Task: estimate the HSE06-D3(BJ)//r2SCAN+rVV10 result for the reaction SiMe3(NMe2) → SiMe3* + NMe2* (dissociative adsorption) on clean (10-10) facet of wurtzite-phase ZnO (A = 1.34 nm² per surface cell) (remark: not checked against measurements).
Answer: E_ads of the unreacted molecule (negative = bound) -1.65 eV and E(product, best site found) − E(separated reactants) -1.69 eV

Task: estimate the hybrid DFT (HSE06) result for a Si atom (bonded to 4 O at 1.61 to 1.62 Å; 3.6 Å from the defect's centre; 3.3 Å into the amorphous SiO2 from the interface) at interstitial C (charge 0; 4.7 Å into the amorphous SiO2 from the interface) in a stack of 4H-SiC(11-20) with an overlayer of SiO2 (remark: one small model of the interface).
Answer: ground-state IAO charge of Si 1.84 e

Q: What does a collision-limit estimate on r2SCAN-D4//PBE0-D3(BJ) with Lindemann falloff give for the gas-phase reaction WOF4 → WF4 + O (remark: not checked against measurements; the products need a change of spin)?
A: The common logarithm of an upper bound to k in s⁻¹ at 300 °C, N2 bath gas at 100 Pa is -48.3.

Q: What does transition-state theory on optB88-vdW//r2SCAN+rVV10 give for FC6H4NH2 adsorbed on amorphous Al2O3 with 7.2 OH/nm² (1.11 nm² supercell, gas pressure 10 Pa) (remark: not checked against measurements; one patch of a glass that a learned potential made; the slab has a lower form)?
A: The log10 θ_mol,eq (fractional, non-reactive) at 250 °C is -0.8.

Q: What does rev-vdW-DF2 give for a bilayer of H-MoSTe (Te-Mo-S from the bottom) on MoSe2 sliding from AbA BaB to AbA CbC stacking (stacking notation starts at the bottom, capitals mark anions, common in-plane lattice imposed on the layers) (remark: not checked against measurements; sensitive to the choice of valence shells)?
A: The interlayer binding energy Eb (AbA BaB stacking) is 24.23 meV/Å², the activation barrier Ea for lateral sliding from the AbA BaB stacking order is 40.18 meV per unit cell, the energy barrier per unit area for sliding out of AbA BaB stacking is 4.216 meV/Å², the activation energy for interlayer sliding from AbA CbC stacking is 1.34 meV per unit cell and the ideal interlayer shear strength for sliding from AbA BaB stacking is 791 MPa.

Task: estimate the DFT (r2SCAN) result for the phosphorus interstitial (P_i) in B-Nb2O5 (remark: this charge state isn't settled).
Answer: Bader charge on P for defect charge state q = +5 3.80 e, Bader charge on P for defect charge state q = +4 3.79 e, Bader charge on P for defect charge state q = +2 2.65 e and Bader charge on P for defect charge state q = -1 0.50 e

Task: estimate the hybrid DFT (HSE06) result for Cl occupying the oxygen site in amorphous 5:1:6 In-Ga-Zn oxide (O site, original bond lengths 1.87 Å (Ga) and 2.02, 2.10, 2.14 Å (Zn)) (remark: a learned potential made the glass; not checked against measurements; one site in one model; may include the glass's own relaxation).
Answer: transition level ε(1+/1-) measured down from the CBM -0.85 eV

Task: estimate the transition-state theory on HSE06-D3(BJ)//r2SCAN+rVV10 result for HfCl4 adsorbed on a full inhibitor layer of pyrrole (bound by pyrrole + OH* → C4H4N* + H2O; 3.3 per nm²) on amorphous HfO2 with 6.7 OH/nm² (1.19 nm² supercell, gas pressure 10 Pa) (remark: not checked against measurements; one patch of a glass that a learned potential made; with estimated vibrations).
Answer: log10 θ_mol,eq (fractional, non-reactive) at 250 °C -3.7

Task: estimate the DFT (r2SCAN) result for tetragonal (P42/nmc) ZrO2 doped with 6.25 at.% Ti (cation basis) (epitaxially strained to the (111) plane of the polar phase at 0% biaxial strain, in its own lowest-energy orientation, single Zr30Ti2O64 SQS) (remark: the same calculation in r2SCAN+rVV10 missed its lab check).
Answer: ΔE relative to the polar Pca2_1 film 18.7 meV per formula unit

Task: estimate the HSE06 on r2SCAN geometries result for an O atom (bonded to 2 In and 1 Ga; 2.78 Å from the defect) at an O vacancy holding one H (charge +1; as H on metal; the missing O was bonded to 1 In, 1 Ga and 1 Zn; nearest metals Zn at 1.7 Å, Ga at 2.0 Å, In at 2.6 Å, Ga at 3.1 Å and Ga at 3.2 Å) in amorphous In-Ga-Zn oxide (In:Ga:Zn = 1:3:2) (remark: such values missed their lab check; a learned potential made the glass).
Answer: oxygen-17 quadrupolar coupling C_Q 5.81 MHz

Q: What does DFT (PBEsol) give for a single Mo adatom on Cu(100) with 0.25 ML Au substituted into the top layer (remark: not checked against measurements; the adatom is metastable, as it's lower once it enters or rearranges the surface; the added element's arrangement is assumed)?
A: The adatom migration barrier for hopping in the most favorable direction is 0.542 eV.

Q: What does LAK on r2SCAN geometries give for an O atom (bonded to 1 In and 3 Zn; 2.65 Å from the defect) at interstitial H (charge -1; as a hydroxyl; nearest metals Zn at 2.4 Å, Ga at 2.4 Å, Zn at 2.5 Å, In at 2.7 Å and In at 2.8 Å) in amorphous InGaZnO4 (a-InGaZnO4) (remark: such values missed their lab check; a learned potential made the glass; metals trap two of the electrons, and in HSE06 such forms are almost never as stable as charge +1)?
A: The oxygen-17 quadrupolar coupling C_Q is 1.91 MHz.